Simulation summary

[r2SCAN meta-GGA] W3MoSi8 in Cmmm, neutral O interstitial, 24-atom cell, from the pure elements: E_f = 1.59 eV
[r2SCAN meta-GGA] Sr3Ca4Zn in P4/mmm, neutral Ca-on-Sr antisite (site 2 of 2), 32-atom cell, from the pure elements: E_f = -0.03 eV
[DFT (PBEsol)] BaZnS2O8 in P-3, neutral S vacancy, 36-atom cell, from the pure elements: E_f = 13.75 eV
[r2SCAN meta-GGA] Ba2Sr7 in P-31m, neutral Sr-on-Ba antisite, 27-atom cell, Ba-rich: E_f = -0.03 eV